r2SCAN+rVV10 predicts that OH-bearing a-SiO₂ + 4.1 HF(ads)/nm² in a rearranged geometry (A = 1.45 nm² per surface cell) (remark: a rebuilt layer, which a real surface needn't reach; one patch of a glass that a learned potential made) has a broken back-bond count per simulation cell of 6.

r2SCAN+rVV10 gives β-Si₃N₄(101̄0) with surface densities of 4.5 nm⁻² NH₂ and 4.5 nm⁻² NH, following replacement of 1.5 nm⁻² NH₂ with F (A = 1.32 nm² per surface cell) a broken back-bond count per simulation cell of 0.

r2SCAN+rVV10 predicts that bixbyite-type Y₂O₃(111) with 0.5 HBr per nm² adsorbed on the clean surface (A = 1.94 nm² per surface cell) has a broken back-bond count per simulation cell of 0.

r2SCAN+rVV10 predicts that hexagonal La₂O₃(0001), originally bare, after O-to-F substitution of 3.3 O per nm² at 2 F per replaced O (A = 1.20 nm² per surface cell) (remark: a rebuilt layer, which a real surface needn't reach) has a broken back-bond count per simulation cell of 26.

r2SCAN+rVV10 gives initially bare tetragonal SrTiO3(001), TiO2-ended, after replacing 2.5 O per nm² by S (A = 1.21 nm² per surface cell) (remark: a rebuilt layer, which a real surface needn't reach) a broken back-bond count per simulation cell of 18.

r2SCAN+rVV10 gives GaN(0001) with 0.75 ML F (relative to top-layer Ga) and 1.9 HF nm⁻² adsorbed (A = 1.05 nm² per surface cell) (remark: a rebuilt layer, which a real surface needn't reach; the polar slab has an unscreened field) a broken back-bond count per simulation cell of 5.

r2SCAN+rVV10 gives I adsorbed on clean Ge(100)-p(2×2) with tilted dimers, 7.8 atoms/nm² (A = 1.28 nm² per surface cell) (remark: a rebuilt layer, which a real surface needn't reach) a broken back-bond count per simulation cell of 6.

r2SCAN+rVV10 predicts that initially bare Ru(0001), after adsorbing 5.3 I per nm² (0.76 nm² cell) has a broken back-bond count per simulation cell of 0.